Crystal & Case & Method & Remark & Activation barrier with respect to the separately adsorbed reactants [eV] \\
\hline
the reaction Ir(CH2CHCH2)(CO)3* + H* → Ir(CO)3* + CH3CHCH2* on Ir(100) & - & rev-vdW-DF2 & this method missed its lab check; only an estimate, as no saddle converged & 0.73 \\
the reaction MoF6* + Si* → MoF5* + SiF* on Mo(321) precovered with 5.4 Si per nm² & 1.11 nm² cell & RPBE//rev-vdW-DF2 & the barrier may be too low, as DFT didn't follow the whole path; DFT didn't follow the whole path & 0.58 \\